[PBEsol] MgSn(OH)6 (P1, triclinic): magnetic moment = 0.0 Bohr magnetons per atom
[r2SCAN] Li4ZnF6 (P-31m, trigonal): magnetic moment = 0.0 Bohr magnetons per atom